Calculations on an InAl₄P₃Sb₂(112̄0) slab in R3m (film 4.1 angstroms in thickness) with SOGGA yield a conduction band minimum below the vacuum level of 3.68 eV. Calculations on a neutral Pt_Cu center in YPt₂Cu₂ in I4/mmm (25-atom host supercell) with PBEsol yield an average DOS within approximately ±0.4 eV of the Fermi level of 0.356 states/eV per atom. With r2SCAN, we obtain for a NbTi₂C₃(101̄0) slab in P3̄m1 (film 13.3 angstroms in thickness) an average DOS within approximately ±0.2 eV of the Fermi level of 0.207 states/eV per atom. Calculations on ZrNbW₂N₄ in P6̄m2 with HSE06 (remark: doubtful: it includes the strain energy of another functional's geometry) yield an enthalpy of formation of -0.71 eV/atom. Calculations on an ordered Mg₀.₅Zn₀.₅Te(110) slab in I4̄2d (film 11.1 angstroms in thickness) with r2SCAN yield a computed minimum vertical band gap of 2.651 eV. With HSE06, we obtain for a Ti₃SiC(001) slab in Pnma (film 5.9 angstroms in thickness) a workfunction of 4.11 eV. With LDA, we obtain for a sheet of LaTlI in P-3m1 (1 layer) an enthalpy of formation of -1.16 eV/atom. Calculations on a LaNiGeN(100) slab in P4/nmm (film 5.7 angstroms in thickness) with HSE06 (remark: doubtful: it includes the strain energy of another functional's geometry) yield a surface energy per unit area of 1.37 J/m². Calculations on a Zr₃Au₃Cu₂(101̄0) slab in P6̄2m (film 5.9 angstroms in thickness) with PBEsol yield a computed band gap of 0.00 eV. Calculations on an YAuCuSi₂(100) slab in I4̄m2 (film 6.1 angstroms in thickness) with HSE06 yield a computed band gap of 0.00 eV. With PBEsol, we obtain for Al₈P₅Bi₂As in Pm a polycrystalline transverse sound velocity of 3.046 km/s and a Debye temperature (elastic) of 354.7 K. With r2SCAN, we obtain for a neutral V_Sr center in Sr₃Ir₄Sn₄ in I4̄2m (33-atom host supercell) an average DOS within approximately ±0.4 eV of the Fermi level of 0.491 states/eV per atom. With r2SCAN, we obtain for Mg substituting for Ti (next to 1 Al, 12 Fe and 3 Ti) in Ti3Fe8Al in P3m1 (1 in 9) (remark: doubtful) an average DOS within approximately ±0.4 eV of the Fermi level of 0.574 states/eV per atom, a spin polarisation of the electronic states near the Fermi level of -13.32 %, a M_tot per cell of 42.51 Bohr magnetons and a largest on-site spin moment of 2.485 Bohr magnetons. With HSE06, we obtain for Ba2SrWO6 in C2/m a computed widest DOS gap near the Fermi level E_F of 4.346 eV and a computed energy separation between the highest filled and lowest empty states of 4.346 eV. With PBEsol, we obtain for a neutral Oᵢ center in Pb₃CdSn₂Te₆ in Pm (24-atom simulation cell, with respect to the elemental phases) an E_f of -0.28 eV. Calculations on an ordered HfAs₀.₅P₀.₅(112̄0) slab in R3m (film 10.9 angstroms in thickness) with HSE06 yield an average DOS within approximately ±0.2 eV of the Fermi level of 0.336 states/eV per atom. Calculations on AgPdAu₂Sn₁₆ in P2 with MS2 (remark: doubtful: it includes the strain energy of another functional's geometry) yield an excess enthalpy over a mechanical mixture of P2/c PdAuSn₈ and P2/c AgAuSn₈ of -0.463 meV per atom. Calculations on TiAlMo₁₂ in P2/m with vdW-DF-C09 (remark: doubtful: it includes the strain energy of another functional's geometry) yield an excess enthalpy over a mechanical mixture of R3̄m TiMo₆ and R3̄m AlMo₆ of 0.939 meV per atom. Calculations on a neutral V_Te center (site 1 of 8) in HfPtPd₂Te₈ in P3m1 (36-atom host supercell) with r2SCAN yield an average DOS within approximately ±0.4 eV of the Fermi level of 0.379 states/eV per atom. Calculations on a two-dimensional structure of WReS₃Se in Cm (thickness of 2 layers) with r2SCAN+D3(BJ) (remark: doubtful) yield a workfunction of 4.11 eV. Calculations on a neutral Si_As center in Si₃As₄ in P4̄3m (56-atom host supercell) with PBEsol yield a computed energy separation between the highest filled and lowest empty states of 0.000 eV. Calculations on the (001) surface of Rb2HgGeSe4 in I-42m (13.8 Å film) with PBEsol yield a workfunction of 5.27 eV. Calculations on Sn₂AsTe in R3̄m with MACE-MPA-0 (machine-learned potential) yield a minimum optical phonon frequency ω_min at the Γ point (imaginary modes negative) of 36.00 cm-1. Calculations on InAl₃As₃Sb in Pm with HSE06 yield a computed widest DOS gap near the Fermi level E_F of 1.409 eV and a computed energy separation between the highest filled and lowest empty states of 1.409 eV.